DFT results

crystal, symmetry, expt., functional, volumetric mass density [g cm⁻³], energy relative to the most stable decomposition products [meV per atom], cohesive energy (E_coh) [eV per atom]
BiI3, No. 162, "BiI3 (R-3): cohesive energy = 1.62 eV per atom (heats of formation); BiI3 (hexagonal, R-3): density = 5.8 g/cm³ (298 K)", r2SCAN+rVV10, 5.69, -142, 2.24
CoCs3I5, No. 215, -, PBE, 3.43, 29, 2.59